Computed values

r²SCAN+rVV10 run on α-cristobalite SiO₂(101) surface with 4.9 single silanol groups per nm², band of the symmetric B-O stretch of OH bonded to B (mixed with the Si-O stretch of O bonded to B and Si; motion of the slab's own bonds; one mode per cell) at the reacting site before the step B-O-H* + HfCl4 → B-O-HfCl3* + HCl (earlier: BCl3 binds at O-H and loses Cl as HCl, then H2O replaces the grafted group's Cl with OH, releasing HCl (twice)), 1.6 nm² surface cell (remark: not checked against measurements; less sure, as it couples to atoms that were held) finished: infrared intensity per cell for polarization perpendicular to the surface = 1.5 km/mol